Crystal; Space group; Method; Result
NaCs2SbCl6 double perovskite; -; HSE06; "calculated least direct gap 4.07 eV; calculated band gap with spin-orbit coupling 3.79 eV"
NiRbAsO4; R-3; HSE06; "calculated least direct gap 4.77 eV; density 4.32 g/cm³; energy above competing phases -45 meV/atom"